First-principles data

crystal  symmetry  case  functional  remark  result
AuAg15In4  P4/mmm  neutral Au-on-In antisite defect (site 1 of 2), 40 atoms per supercell  r2SCAN  -  mean outward shift of the defect site's first shell of neighbours -0.021 Å; largest shift of a host atom 0.044 Å
Ba2Pd2LiAgZn2  Pm  -  PET-OMat-S (machine-learned potential)  -  volume 25.4 Å³ per atom
Mg3Pt2PdGa3  P-62m  (10-10) surface plane, d_slab = 12.0 Å  PBEsol  -  work function 4.03 eV
NdCo2P2  I4/mmm  (101) surface, 7.1 Å film  BEEF-vdW  doubtful: it includes the strain energy of another functional's geometry  surface energy 1.49 J/m²
Cr2Pd4AgAu  I4/mmm  -  HSE06  -  formation energy -0.24 eV per atom
titanite-type CaAlSiO4F  -  -  HSE06  -  hole mass (harmonic mean over directions) 2.801 m_e; shear modulus (Hill average) 83.20 GPa; Young's modulus (Hill average) 207.5 GPa; Poisson's ratio (Hill average) 0.247; longitudinal speed of sound in a polycrystal 8.511 km/s; transverse speed of sound in a polycrystal 4.933 km/s
MoAl4  Cm  Al-site Bi (site 4 of 7), 1 out of 24  AM05  -  density of states within about 0.4 eV of the Fermi level 0.220 states/eV per atom
Rb2CdCl2Br2  I4/mmm  Br-site Se, 1 out of 10  PBEsol  -  net spin moment of the cell 1 μB; largest spin moment on one atom 0.597 μB
Fe2ZnAl  I-4m2  (100) surface plane, d_slab = 5.4 Å  vdW-DF2  -  work function 4.14 eV
NbCr2S6  C2/m  -  rev-vdW-DF2  -  formation energy -0.87 eV per atom
Ta2Mo2C3  C2/m  (010) surface plane, d_slab = 4.6 Å  HSE06  -  work function 4.11 eV
AuCu2GaS4  I-42m  -  HSEsol  -  density of states within about 0.4 eV of the Fermi level 0.471 states/eV per atom